DFT results

According to DD-PBE0 on HSE06 geometries, a Hf–O defect pair (Hf_Si–O_i) in α-quartz silicon(IV) oxide (P3221) (charge +2, spin 1, about C1 symmetry, nucleus: Si with 4 O at 1.56 to 1.90 Å, 2.73 Å from the atom with the most spin) (remark: the isotropic part lacks core polarization) has an isotropic ²⁹Si hyperfine coupling a of -10.7 MHz and an axial ²⁹Si hyperfine coupling b (A∥ = a + 2b) of -2.77 MHz.